First-principles data

formula  system  theory  remark  result
gaseous ReO2F2  name: difluorodioxorhenium  G0W0@ωB97X-D3(BJ)//ωB97X-D3(BJ)  not checked against measurements  electron binding energy of occupied level 7, numbered downward from the highest with degenerate levels taken together 15.7 eV; electron binding energy of occupied level 8, numbered downward from the highest with degenerate levels taken together 16.1 eV; electron binding energy of occupied level 9, numbered downward from the highest with degenerate levels taken together 16.2 eV; electron binding energy of occupied level 10, numbered downward from the highest with degenerate levels taken together 16.7 eV; electron binding energy of occupied level 11, numbered downward from the highest with degenerate levels taken together 16.8 eV; electron binding energy of occupied level 12, numbered downward from the highest with degenerate levels taken together 17.3 eV
gaseous CF3Br  name: bromotrifluoromethane  G0W0@ωB97X-D3(BJ)//ωB97X-D3(BJ)  not checked against measurements  electron binding energy of occupied level 7, numbered downward from the highest with degenerate levels taken together 21.1 eV; electron binding energy of occupied level 8, numbered downward from the highest with degenerate levels taken together 23.8 eV; electron binding energy of occupied level 9, numbered downward from the highest with degenerate levels taken together 26.8 eV; electron binding energy of occupied level 10, numbered downward from the highest with degenerate levels taken together 39.1 eV
gaseous C2F3Cl  name: chlorotrifluoroethylene  G0W0@ωB97X-D3(BJ)//ωB97X-D3(BJ)  -  electron binding energy of occupied level 7, numbered downward from the highest with degenerate levels taken together 17.4 eV; electron binding energy of occupied level 8, numbered downward from the highest with degenerate levels taken together 18.0 eV; electron binding energy of occupied level 9, numbered downward from the highest with degenerate levels taken together 19.0 eV
gaseous RuO3F  name: fluorotrioxoruthenium  G0W0@ωB97X-D3(BJ)//ωB97X-D3(BJ)  not checked against measurements  electron binding energy of occupied level 7, numbered downward from the highest with degenerate levels taken together 14.9 eV; electron binding energy of occupied level 8, numbered downward from the highest with degenerate levels taken together 15.0 eV; electron binding energy of occupied level 9, numbered downward from the highest with degenerate levels taken together 16.8 eV; electron binding energy of occupied level 10, numbered downward from the highest with degenerate levels taken together 17.4 eV; electron binding energy of occupied level 11, numbered downward from the highest with degenerate levels taken together 17.5 eV; electron binding energy of occupied level 12, numbered downward from the highest with degenerate levels taken together 17.8 eV